Calculated properties

r2SCAN+rVV10 gives tantalum telluride (Ta3Te5) (No. 11) (treated as non-magnetic) an E_f of -0.39 eV per atom. r2SCAN+rVV10 predicts that Hg3Cd4Te6I2 (No. 8) has a cell volume per atom of 35.6 A^3/atom. r2SCAN+U+rVV10 predicts that FeReF7 (P21) has a total magnetic moment per atom of 0.00 μB per atom. DFT-r2SCAN predicts that spinel LiCo2O4 has a maximum on-site magnetic moment of 0.37 μ_B, a saturation magnetisation μ_0M_s of 0.19 T, a magnitude of the spin polarization at the Fermi level of 100 % and a ferromagnetic stabilization energy relative to the lowest competing magnetic order of 9 meV per magnetic atom. r2SCAN+U predicts that Cu9Mg8Fe3Sb4O27 (No. 8) has a calculated energy band gap of 0.96 eV. r2SCAN+U gives Cu4O3(O2) (C2/c) an E_f of -0.64 eV per atom. r2SCAN+rVV10 predicts that magnesium silver antimonide (Mg3AgSb3) (No. 166) has a cell volume per atom of 25.0 A^3/atom. DFT-r2SCAN gives Fe2Ni2Ir (Cmcm) a maximum on-site magnetic moment of 3.21 μ_B, a saturation magnetisation μ_0M_s of 1.64 T, a magnitude of the spin polarization at the Fermi level of 34 % and a ferromagnetic stabilization energy relative to the lowest competing magnetic order of 26 meV per magnetic atom. r2SCAN+U+rVV10 predicts that Mg3O2(TeO3) (No. 2) (treated as non-magnetic) has a calculated energy band gap of 3.16 eV. DFT-HSE06 gives strontium oxide (SrO2) (No. 139) a calculated direct gap E_g^dir of 4.68 eV and a calculated E_gap with SO coupling of 4.66 eV. a photovoltaic cell's simulation (drift-diffusion, with HSE06's gap and AMSET on r2SCAN's bands) gives CdAlSbSe (No. 29) (light: sun, lifetime: 1, gap: HSE06, bands: semilocal) a solar cell efficiency of 18.4 %, a PV cell open circuit voltage under solar irradiation of 0.98 V, a J_sc/P_in under sunlight of 230 mA/W and a J–V curve fill factor under solar irradiation of 81 %. DFT-r2SCAN predicts that Cu2Mg2O3 (P-4m2) has a total magnetic moment per atom of 0.02 μB per atom. DFT-r2SCAN gives calcium titanium selenide (Ca2TiSe4) (No. 55) a cell volume per atom of 24.7 A^3/atom. DFT-r2SCAN gives AlPO4 (Fmmm) an E_f of -2.54 eV per atom. In experiments on AlPO4 (phase not stated), the formation enthalpy is -1733.8 kJ/mol (single crystal, 298 K). DFT-r2SCAN predicts that the (10-1) surface of titanium niobium molybdenum arsenide (TiNb2MoAs4) (No. 6) has a surface energy σ of 1.36 J m⁻². DFT-r2SCAN predicts that the (11-20) surface of Fe5Co3Ni2 (R-3m) has a surface energy σ of 2.21 J m⁻². DFT-r2SCAN gives sodium molybdenum selenide (Na4MoSe5) (No. 1) a ρ_calc of 3.63 g/cm^3, a decomposition energy (negative if stable) of 51 meV atom⁻¹ and a cohesive energy E_c of 3.21 eV per atom. r2SCANh gives copper ruthenium oxide (Cu3RuO4) (No. 12) a calculated energy band gap of 0.87 eV. r2SCAN+U gives BaLaCoRuO6 (No. 4) a total magnetic moment per atom of 0.00 μB per atom. r2SCAN+rVV10 predicts that CuHfTaTe5 (P-1) has a calculated energy band gap of 0.00 eV. r2SCAN+rVV10 gives Rb12AlGe4NbS18 (No. 8) a total magnetic moment per atom of 0.00 μB per atom. DFT-r2SCAN gives the (213) surface of Fe5B2P (I4/mcm) a surface energy σ of 2.15 J m⁻². DFT-r2SCAN gives the (110) Na4SiTe4 surface (No. 215) a surface energy σ of 0.13 J m⁻². r2SCAN+DMFT at 600 K with a fixed double counting gives Ni3Mo8N12 (R-3) a spectral weight on magnetic ions normalised to the total at the poorer edge of the DMFT energy gap, assigned 0 if there is no gap or a broad band sets it of 0.00 %. r2SCAN+rVV10 predicts that Ag4Mn3V5S16 (P1) has an E_f of -0.85 eV per atom. r2SCAN+U gives iron chromium oxide (FeCr2O6) (No. 136) a ρ_calc of 4.85 g/cm^3 and a DOS at the Fermi level of 0.39 per eV per atom. r2SCAN+rVV10 gives ScAs3S6 (No. 14) a cell volume per atom of 23.3 A^3/atom. r2SCAN+U predicts that V2MoO5 (C2/m) has an E_f of -2.12 eV per atom. DFT-PBEsol gives the Co-Pd-Pt-Be compound Co4Pd6Pt4Be (No. 139) an E_f of -0.13 eV per atom. DFT-r2SCAN gives magnesium zirconium oxide (MgZrO3) (No. 161) a ρ_calc of 4.73 g/cm^3, a decomposition energy (negative if stable) of 48 meV atom⁻¹ and a cohesive energy E_c of 6.57 eV per atom. DFT-r2SCAN gives ScGe3N5 (No. 62) a cell volume per atom of 12.5 A^3/atom. DFT-HSE06 gives barium ruthenium fluoride (BaRuF5) (No. 14) a calculated energy band gap of 1.86 eV.